First-principles data

molybdenum (Mo) (Im3̄m), single Mo vacancy at the (1/2)a⟨111⟩ edge dislocation, b = 1/2⟨111⟩, line direction ⟨112⟩, slip plane (110), defect spacing of 7.7 Å along the line
functional: GGA-PBEsol
distance of the lowest-energy site from the dislocation core centre: 0.7 Å

tantalum (Ta) (Im3̄m), Ta vacancy at the 1/2⟨111⟩ 71° mixed dislocation, b = 1/2⟨111⟩, line direction ⟨111⟩, slip plane (110), defect spacing of 8.5 Å along the line
functional: GGA-PBEsol
distance of the lowest-energy site from the dislocation core centre: 1.3 Å

silicon carbide (SiC) (P6₃mc), C vacancy at the Si-core 30° basal Shockley partial, 4H polytype, Burgers vector 1/3⟨1-100⟩, line along ⟨11-20⟩, glide plane (0001), core structure: glide set, with its core atoms paired along the line, one defect per 12.3 Å of line
functional: r²SCAN
distance r from the core center, most stable site, charge state 0: 1.6 Å
excess Voronoi volume of its most stable site in the clean dislocation core, for charge state 0: -2.2 %

aluminum (Al) (Fm3̄m), single Al vacancy at the (1/2)a⟨110⟩ edge dislocation, b = 1/2⟨110⟩, line direction ⟨112⟩, slip plane (111), defect spacing of 9.8 Å along the line
functional: GGA-PBEsol
distance of the lowest-energy site from the dislocation core centre: 3.6 Å
excess Voronoi volume of the lowest-energy site, evaluated in the undecorated dislocation core: -2.0 %

silicon (Si) (Fd3̄m), silicon vacancy at the 30° Shockley partial dislocation core, Burgers vector 1/6⟨112⟩, line along ⟨110⟩, glide plane (111), core structure: glide set, with its core atoms paired along the line, one defect per 15.4 Å of line
functional: r²SCAN
distance r from the core center, most stable site, charge state 0: 2.0 Å
excess Voronoi volume of its most stable site in the clean dislocation core, for charge state 0: 8.2 %

tungsten (W) (Im3̄m), W vacancy at the 1/2⟨111⟩ 71° mixed dislocation, b = 1/2⟨111⟩, line direction ⟨111⟩, slip plane (110), defect spacing of 8.2 Å along the line
functional: GGA-PBEsol
distance of the lowest-energy site from the dislocation core centre: 1.2 Å
excess Voronoi volume of the lowest-energy site, evaluated in the undecorated dislocation core: -3.1 %

nickel (Ni) (Fm3̄m), single Ni vacancy at the (1/2)a⟨110⟩ edge dislocation, b = 1/2⟨110⟩, line direction ⟨112⟩, slip plane (111), defect spacing of 8.7 Å along the line
functional: RPBE
distance of the lowest-energy site from the dislocation core centre: 3.7 Å
excess Voronoi volume of the lowest-energy site, evaluated in the undecorated dislocation core: -2.6 %